{"formula": "CsV3O8", "sg": "#11", "case": "temperature: 600 K", "xc": "r2SCAN meta-GGA", "median free path ℓ of the phonons that carry heat [nm]": 2.8, "thermal-conductivity-weighted median phonon group velocity [km/s]": 1.9, "median τ of heat-carrying phonons [ps]": 2.3}
{"formula": "LaZnSbO", "sg": "#129", "case": "temperature: 300 K", "xc": "r2SCAN meta-GGA", "median free path ℓ of the phonons that carry heat [nm]": 15, "thermal-conductivity-weighted median phonon group velocity [km/s]": 2.0, "median τ of heat-carrying phonons [ps]": 7.7}
{"formula": "LaY3S6", "sg": "#11", "case": "temperature: 600 K", "xc": "r2SCAN meta-GGA", "median free path ℓ of the phonons that carry heat [nm]": 17, "thermal-conductivity-weighted median phonon group velocity [km/s]": 2.6, "median τ of heat-carrying phonons [ps]": 6.2}
{"formula": "SrCaZnF6", "sg": "#163", "case": "temperature: 300 K", "xc": "r2SCAN meta-GGA", "median free path ℓ of the phonons that carry heat [nm]": 12, "thermal-conductivity-weighted median phonon group velocity [km/s]": 2.5, "median τ of heat-carrying phonons [ps]": 4.1}